DFT results

Compound & Symmetry & Case & Functional & Remark & Result & expt. \\
\hline
CdZnSiO4 & I212121 & neutral Si-on-Cd antisite, 28-atom cell, from the pure elements & PET-OMat-S (machine-learned potential) & - & defect formation enthalpy ΔH$_f$ 1.03 eV & - \\
SnGeO$_2$ & P4/nmm & - & HSE06@PBE & - & computed width of the largest electronic gap close to E$_F$ 1.540 eV; computed electronic gap between occupied and empty levels 1.540 eV & - \\
(1 0 0) rutile vanadium dioxide surface & - & d$_{slab}$ = 11.3 Å & HSE06 & doubtful: this k-mesh is coarse for a metal & workfunction 6.12 eV & VO2 (P21/c): work function = 4.81 eV \\
HfZrN$_2$ & P$\bar{6}$m2 & - & PBEsol & - & elastic constant C$_{33}$ 562.7 GPa; elastic constant C$_{44}$ 128.4 GPa; Poisson's ratio (Voigt–Reuss–Hill average) 0.250; polycrystalline longitudinal sound velocity 6.806 km s⁻¹; polycrystalline transverse sound velocity 3.930 km s⁻¹; θ$_D$^el 574.4 K & - \\
cubic antiperovskite lithium oxychloride & - & neutral chlorine monovacancy (V$_{Cl}$), 40-atom host supercell, chemical potentials taken from the elemental phases & PBEsol & - & defect formation enthalpy ΔH$_f$ 4.46 eV & - \\
ZrNCl & R-3m & sheet, 1 layer & r²SCAN+rVV10 & - & hole eff. mass (directional harmonic avg.) 2.304 m₀ & - \\
LiTa$_2$S$_4$ & P$\bar{3}$m1 & isolated sheet, 1L & optB88-vdW & - & DOS near E$_F$ (about ±0.2 eV) 0.365 states/eV per atom & - \\
(0 0 1) CoAl$_2$ surface & I4/mmm & d$_{slab}$ = 16.6 Å & r²SCAN & - & workfunction 2.84 eV & - \\